1. InGaZnO4 (amorphous, low density, 4.75 g/cm³), O atom (bonded to 1 In and 2 Ga; 2.96 Å from the defect) at an O vacancy holding one H (charge -1; as H on metal; the missing O was bonded to 1 In, 2 Ga and 1 Zn; nearest metals Ga at 1.9 Å, Ga at 2.2 Å, In at 2.3 Å, Ga at 2.9 Å and Zn at 3.0 Å): HSE06 on r2SCAN geometries (remark: such values missed their lab check; a learned potential made the glass; metals trap two of the electrons, and in HSE06 such forms are almost never as stable as charge +1) nuclear quadrupole coupling constant C_Q of ¹⁷O 5.95 MHz